Crystal; Symmetry; Case; Theory; Remark; Result
wurtzite AlN with substitutional Zn (2.08% of cations) and substitutional O (2.08% of anions); -; zero pressure, one Al47ZnN47O SQS; r²SCAN+rVV10; -; "static permittivity perpendicular to c (at fixed strain) 7.79; static permittivity along c (at fixed strain) 9.17"
ZnS (zinc sulfide); F-43m, cubic; antiphase domain boundary on (110), after in-plane translation away from the ideal configuration, under 2% in-plane biaxial compression, one fault every 31 Å; TASK on r²SCAN geometries; not checked against measurements; theoretical band gap without the fault 3.887 eV
gas-phase dissociation RuCp2 → RuCp + Cp; -; -; B2GP-PLYP-D3(BJ)//ωB97X-D3(BJ); not checked against measurements; bond dissociation energy at 0 K 6.29 eV
one Ne atom on free-standing graphene with a 21.8° tilt boundary of pentagons and heptagons; -; -; RPBE-D3(0) on r²SCAN+rVV10 geometries; r2SCAN+rVV10 missed its lab check on the few such cases measured; adsorption energy (in its physisorption well, negative if bound) -0.031 eV